TASK run on I4 In1 Na1 Rb2 (P2/m, #10) finished: conduction-band effective mass = 0.69 m0
DFT-PBEsol run on GaPSSe3 (P1) finished: conduction-band effective mass = 0.65 m0
r2SCAN-L run on CsRbCaClI3 (Imm2) finished: conduction-band effective mass = 0.38 m0
r2SCAN+D4 run on Ba2 Ga4 Se5 Te3 (Pm, #6) finished: conduction-band effective mass = 0.34 m0